Computed values

formula  system  functional  total magnetization of the cell [Bohr magnetons]  maximum local spin moment [Bohr magnetons]
alpha-quartz GeO₂  hydrogen substituting for oxygen (H_O), substitution level 1/18  DFT-PBE  1  0.163